Computed values

Crystal & System & Functional & Remark & 0 K thermochemical threshold energy [eV] \\
\hline
gas-phase dissociative ionization e⁻ + butyrolactone → C4H5O2 (SMILES O=C1[CH]CCO1) + H⁺ + 2 e⁻ & parent molecule: γ-butyrolactone & PBE0-D3(BJ)//ωB97X-D3(BJ) & - & 17.48 \\
dissociative electron ionisation of an isolated AsH2I molecule giving neutral AsH2, I⁺ and 2 outgoing electrons & - & CCSD(T)//ωB97X-D3(BJ) & not checked against measurements & 12.22 \\
gas-phase ion-pair formation e⁻ + IrCp(CO) → IrCp⁻ + CO⁺ + e⁻ & - & B2GP-PLYP-D3(BJ)//ωB97X-D3(BJ) & not checked against measurements; a ground state's spin is unsure & 15.98 \\
gas-phase ion-pair formation e⁻ + (SiMe2OMe)2O → CH3Si(O)(CH3)OCH3⁻ + SiMe2(OMe)⁺ + e⁻ & parent molecule: 1,3-dimethoxytetramethyldisiloxane & B2GP-PLYP-D3(BJ)//ωB97X-D3(BJ) & not checked against measurements & 8.88 \\
reaction SeCl(SH)(g) + e⁻ → SeCl⁺(g) + SH(g) + 2e⁻ & - & CCSD(T)//ωB97X-D3(BJ) & not checked against measurements & 11.68 \\
gas-phase dissociative ionization e⁻ + ZrCp → Zr + Cp⁺ + 2 e⁻ & - & ωB97M-V//ωB97X-D3(BJ) & not checked against measurements; a ground state's spin is unsure; an atom's spin-orbit lowering may be too small & 12.30 \\
the gas-phase dissociative ionization e⁻ + WF5(SMe) → WF5 + SMe⁺ + 2 e⁻ & - & r2SCAN-D4//ωB97X-D3(BJ) & not checked against measurements & 11.73 \\
the gas-phase dissociative ionization e⁻ + WF3 → WF2⁺ + F + 2 e⁻ & - & CCSD(T)//ωB97X-D3(BJ) & not checked against measurements; a ground state's spin is unsure & 13.75 \\
the gas-phase ion-pair formation e⁻ + FeCp(OH) → Fe(OH)⁺ + Cp⁻ + e⁻ & - & B2GP-PLYP-D3(BJ)//ωB97X-D3(BJ) & not checked against measurements & 9.37 \\
gas-phase ion-pair formation e⁻ + HNEtMe → C2H5⁻ + NHMe⁺ (rearranged) + e⁻ & parent molecule: ethylmethylamine & B2GP-PLYP-D3(BJ)//ωB97X-D3(BJ) & not checked against measurements & 9.65 \\
the gas-phase ion-pair formation e⁻ + PI2 → PI⁺ + I⁻ + e⁻ & - & B2GP-PLYP-D3(BJ)//ωB97X-D3(BJ) & not checked against measurements & 7.67 \\
the gas-phase dissociative electron attachment e⁻ + WCl3 → WCl2⁻ + Cl & - & ωB97M-V//ωB97X-D3(BJ) & not checked against measurements; a ground state's spin is unsure & 2.31 \\
gas-phase dissociative ionization e⁻ + SiCl2(SMe) → SiCl2⁺ + SMe + 2 e⁻ & - & r2SCAN-D4//ωB97X-D3(BJ) & not checked against measurements & 11.47 \\
gas-phase dissociative electron attachment e⁻ + Ti(MeCp)Br3 → TiBr3 + MeCp⁻ & - & ωB97M-V//ωB97X-D3(BJ) & not checked against measurements & 1.43 \\
gas-phase DEA reaction WBr3 + e⁻ → WBr2 + Br⁻ & - & CCSD(T)//ωB97X-D3(BJ) & not checked against measurements & 0.47 \\
gas-phase dissociative ionization e⁻ + As(SiMe3)Cl2 → AsCl2 + SiMe3⁺ + 2 e⁻ & - & ωB97M-V//ωB97X-D3(BJ) & not checked against measurements & 8.85 \\
gas-phase dissociative electron attachment e⁻ + Ru(C2Me2)(CO)4 → Ru(CO)4⁻ + MeC≡CMe & C2Me2: 2-butyne & PBE0-D3(BJ)//ωB97X-D3(BJ) & not checked against measurements & -0.82 \\
gas-phase DEA reaction YOCl + e⁻ → YCl⁻ + O & - & PBE0-D3(BJ)//ωB97X-D3(BJ) & not checked against measurements & 5.89 \\
gas-phase ion-pair formation e⁻ + MoCp(OH)2 → MoCp(OH)⁺ + OH⁻ + e⁻ & - & ωB97M-V//ωB97X-D3(BJ) & not checked against measurements; a ground state's spin is unsure & 8.25 \\
gas-phase electron-impact dissociative ionization CaCl + e⁻ → Cl⁺ + Ca + 2e⁻ & - & ωB97M-V//ωB97X-D3(BJ) & not checked against measurements & 17.05 \\
the gas-phase ion-pair formation e⁻ + AlH(SH) → AlH⁺ + SH⁻ + e⁻ & - & r2SCAN-D4//ωB97X-D3(BJ) & not checked against measurements & 8.74 \\
the gas-phase dissociative electron attachment e⁻ + NHCl → NH + Cl⁻ & - & PBE0-D3(BJ)//ωB97X-D3(BJ) & not checked against measurements & -0.77 \\
gas-phase dissociative electron attachment e⁻ + 1-C4F8 → CF3CFCFCF2⁻ + F & parent molecule: octafluoro-1-butene & r2SCAN-D4//ωB97X-D3(BJ) & not checked against measurements & 2.38 \\
gas-phase dissociative ionization e⁻ + NEt → C2H5⁺ + N + 2 e⁻ & parent molecule: ethylnitrene & ωB97M-V//ωB97X-D3(BJ) & not checked against measurements & 11.18 \\
gas-phase dissociative electron attachment e⁻ + Ta(NtBu)H2 → TaH2⁻ + NtBu & - & CCSD(T)//ωB97X-D3(BJ) & not checked against measurements; a ground state's spin is unsure & 5.54 \\
e + IrOBr2 → Br + IrOBr+ + 2e (dissociative ionization, gas phase) & - & CCSD(T)//ωB97X-D3(BJ) & not checked against measurements; some of this molecule's thresholds have a large triples correction; spin-contaminated & 12.28 \\
gas-phase dissociative electron attachment e⁻ + BH2Et → BHEt⁻ + H & - & r2SCAN-D4//ωB97X-D3(BJ) & not checked against measurements; a ground state's spin is unsure & 4.24 \\
the gas-phase dissociative electron attachment e⁻ + BCl(OH2) → B(OH2)⁻ (as loosely held pieces) + Cl & - & CCSD(T)//ωB97X-D3(BJ) & not checked against measurements & -0.54 \\
the gas-phase dissociative electron attachment e⁻ + Ta(NEtMe)2 → Ta(NEtMe)⁻ + NEtMe & - & PBE0-D3(BJ)//ωB97X-D3(BJ) & not checked against measurements & 3.62 \\
the gas-phase dissociative electron attachment e⁻ + Si(OMe)2(OEt) → Si(OMe)(OEt)⁻ + OCH3 & - & r2SCAN-D4//ωB97X-D3(BJ) & not checked against measurements & 2.91 \\
gas-phase ion-pair formation e⁻ + Ti(NMe2)4 → Ti(NMe2)3⁺ + NMe2⁻ + e⁻ & - & PBE0-D3(BJ)//ωB97X-D3(BJ) & not checked against measurements & 8.46 \\
gas-phase ion-pair formation e⁻ + LaMe → La⁺ + CH3⁻ + e⁻ & - & PBE0-D3(BJ)//ωB97X-D3(BJ) & not checked against measurements; an atom's spin-orbit lowering may be too small & 8.19 \\